The reaction [C6H6N]* + Hf(MeCp)2Me(OMe) → Me* + [C6H6N]Hf(MeCp)2(OMe) (Hf(MeCp)2Me(OMe) = methoxo(methyl)bis(methylcyclopentadienyl)hafnium) at a full inhibitor layer of aniline (bound by aniline + OH* → C6H6N* + H2O; 4.2 per nm²), less one molecule per cell, on a-HfO2 (6.7 OH/nm²) (A = 1.19 nm², P = 10 Pa) was studied in transition-state theory on rev-vdW-DF2//r²SCAN+rVV10 (remark: not checked against measurements; one patch of a glass that a learned potential made; with estimated vibrations), where its log10 of the rate constant of the reaction from the adsorbed state in s⁻¹ (250 °C) equals -12.0.

Within transition-state theory on rev-vdW-DF2//r²SCAN+rVV10, the reaction HfI4 → HfI3* + I* on amorphous Si3N4 with 4.3×10¹⁴ cm⁻² NH2 and 4.3×10¹⁴ cm⁻² NH (A = 1.16 nm², P = 10 Pa) (remark: this method missed its lab check on sticking probabilities; includes a surface proton's move; its edge-sharing tetrahedra may be unusually reactive; one patch of a glass that a learned potential made; the saddle may be that of another motion; the slab has a lower form; with estimated vibrations) is found to have a log10 of the rate constant of the reaction from the adsorbed state in s⁻¹ (250 °C) of -4.0.

Within transition-state theory on optB88-vdW//r²SCAN+rVV10, the reaction Si(nBu)(OH)3 → C4H11O3Si* + H* (by O-H scission; Si(nBu)(OH)3 = butyltrihydroxysilane) on amorphous Al2O3 with 7.2 OH per nm² (1.11 nm² cell, gas at 10 Pa) (remark: r2SCAN+rVV10 missed its lab check on sticking probabilities; crowded by its periodic images; one patch of a glass that a learned potential made; the slab has a lower form) is found to have a log10 of the rate constant of the reaction from the adsorbed state in s⁻¹ (250 °C) of 8.7.

Within transition-state theory on HSE06-D3(BJ)//r²SCAN+rVV10, the reaction O-[C4H12NSi]* + WCl5 → O-WCl4* + [C4H12NSi]Cl at a full inhibitor layer of bis(dimethylamino)dimethylsilane (bound by SiMe2(NMe2)2 + H* → SiC4H12N* + C2H7N; 2.1 per nm²), less one molecule per cell, on a-SiO2 (4.1 OH/nm²) (A = 1.45 nm², P = 10 Pa) (remark: not checked against measurements; one patch of a glass that a learned potential made; the reference layer relaxed to a lower form; the slab has a lower form; with estimated vibrations) is found to have a log10 of the rate constant of the reaction from the adsorbed state in s⁻¹ (400 °C) of -4.3.

The reaction Hf(OiPr)4 → Hf(OiPr)3* + OiPr* (Hf(OiPr)4 = tetraisopropoxohafnium) on amorphous Ta2O5 with 4.7 OH per nm² (1.27 nm² cell, gas at 10 Pa) was studied in transition-state theory on HSE06-D3(BJ)//r²SCAN+rVV10 (remark: r2SCAN+rVV10 missed its lab check on sticking probabilities; crowded by its periodic images; one patch of a glass that a learned potential made; the adsorbed molecule has a nearly broken bond; the saddle may be that of another motion; the slab has a lower form; with estimated vibrations), where its log10 of the rate constant of the reaction from the adsorbed state in s⁻¹ (250 °C) equals 7.5.

Within transition-state theory on rev-vdW-DF2//r²SCAN+rVV10, the reaction [C4H7O]* + Mo(CO)6 → [C4H7O]Mo(CO)5* + CO at a full inhibitor layer of butanal (bound by butanal → C4H7O* + ½ H2; 5.9 per nm²), less one molecule per cell, on clean (110) facet of Mo (A = 1.54 nm², P = 10 Pa) (remark: not checked against measurements; a higher saddle may lie on the way; an unconfirmed saddle; with estimated vibrations) is found to have a log10 of the rate constant of the reaction from the adsorbed state in s⁻¹ (250 °C) of -15.7.

Within transition-state theory on optB88-vdW//r²SCAN+rVV10, the reaction HfCp(NMe2)3 → Hf(C5H5)(NMe2)2* + NMe2* (HfCp(NMe2)3 = (cyclopentadienyl)tris(dimethylamido)hafnium) at a full inhibitor layer of methanesulfonic acid (bound by MeSO3H → CH3SO3* + ½ H2; 5.7 per nm²), less one molecule per cell, on clean (0001) facet of Ru (A = 1.57 nm², P = 10 Pa) (remark: not checked against measurements; a structure isn't fully relaxed; from a constrained structure, not a true saddle; the inhibitors move aside, over an unknown barrier; with estimated vibrations) is found to have a log10 of the rate constant of the reaction from the adsorbed state in s⁻¹ (250 °C) of -25.5.

Within transition-state theory on rev-vdW-DF2//r²SCAN+rVV10, the reaction Si-H* + MoO2Cl2 → Si-MoO2Cl* + HCl at a full inhibitor layer of butylphosphonic acid (bound by BuPO3H2 + H* → PC4H10O3* + H2; 5.1 per nm²), less one molecule per cell, on H-passivated Si(100)-2×1 with each dimer atom bonded to one H (A = 1.18 nm², P = 10 Pa) (remark: not checked against measurements; a higher saddle may lie on the way; from a constrained structure, not a true saddle; the true top may be higher; with estimated vibrations) is found to have a log10 of the rate constant of the reaction from the adsorbed state in s⁻¹ (400 °C) of -7.5.

The reaction Mo(NMe2)4 → Mo(NMe2)3* + NMe2* (Mo(NMe2)4 = tetrakis(dimethylamido)molybdenum) on clean (111) facet of Cu (A = 0.88 nm², P = 10 Pa) was studied in transition-state theory on optB88-vdW//r²SCAN+rVV10 (remark: r2SCAN+rVV10 missed its lab check on sticking probabilities; crowded by its periodic images; the saddle may be that of another motion), where its log10 of the rate constant of the reaction from the adsorbed state in s⁻¹ (250 °C) equals 8.6.

The reaction Mo(PhEt)2 → Mo(PhEt)* + PhEt* (Mo(PhEt)2 = bis(ethylbenzene)molybdenum) at a full inhibitor layer of trimethoxy(propyl)silane (bound by Si(nPr)(OMe)3 → SiC5H13O2* + CH3O*; 1.7 per nm²) on bare TiN(100) surface (A = 1.78 nm², P = 10 Pa) was studied in transition-state theory on optB88-vdW//r²SCAN+rVV10 (remark: not checked against measurements; from a constrained structure, not a true saddle; with estimated vibrations), where its log10 of the rate constant of the reaction from the adsorbed state in s⁻¹ (250 °C) equals -32.0.

The reaction [C2H3O2]* + Ta(NMe2)5 → NMe2* + [C2H3O2]Ta(NMe2)4* (Ta(NMe2)5 = pentakis(dimethylamido)tantalum) at a full inhibitor layer of acetic acid (bound by AcOH → C2H3O2* + ½ H2; 7.4 per nm²) on clean (110) facet of W (A = 1.48 nm², P = 10 Pa) was studied in transition-state theory on optB88-vdW//r²SCAN+rVV10 (remark: not checked against measurements; a surface atom is drawn up, over an unknown barrier; from a constrained structure, not a true saddle; with estimated vibrations), where its log10 of the rate constant of the reaction from the adsorbed state in s⁻¹ (250 °C) equals -64.5.

Within transition-state theory on ωB97M-V//r²SCAN+rVV10, the reaction O-H* + MoCp2H2 → O-MoH(C5H5)2* + H2 (MoCp2H2 = bis(cyclopentadienyl)dihydridomolybdenum) on hydroxylated m-ZrO2(-111) with 4.5 bridging OH/nm² (A = 1.33 nm², P = 10 Pa) (remark: r2SCAN+rVV10 missed its lab check on sticking probabilities; includes a rearrangement of the surface; with estimated vibrations) is found to have a log10 of the rate constant of the reaction from the adsorbed state in s⁻¹ (250 °C) of -8.6.

Within transition-state theory on optB88-vdW//r²SCAN+rVV10, the reaction Ru(tmm)(CO)3 → C7H5O3Ru* + H* (by C-H scission; Ru(tmm)(CO)3 = tricarbonyl(trimethylenemethane)ruthenium) at a full inhibitor layer of (dimethylamino)trimethylsilane (bound by SiMe3(NMe2) → SiC5H14N* + ½ H2; 1.8 per nm²) on clean (111) facet of Pt (A = 1.67 nm², P = 10 Pa) (remark: not checked against measurements; the inhibitors move aside, over an unknown barrier; with estimated vibrations) is found to have a log10 of the rate constant of the reaction from the adsorbed state in s⁻¹ (250 °C) of -4.2.

The reaction [C2H3O2]* + MoO2Cl2 → Cl* + [C2H3O2]MoO2Cl* at a full inhibitor layer of acetic acid (bound by AcOH → C2H3O2* + ½ H2; 6.8 per nm²), less one molecule per cell, on bare Co(0001) (1.47 nm² cell, gas at 10 Pa) was studied in transition-state theory on rev-vdW-DF2//r²SCAN+rVV10 (remark: not checked against measurements; a lower path may exist; from a constrained structure, not a true saddle; the top may be a constrained point on the way into the layer; with estimated vibrations), where its log10 of the rate constant of the reaction from the adsorbed state in s⁻¹ (400 °C) equals 8.1.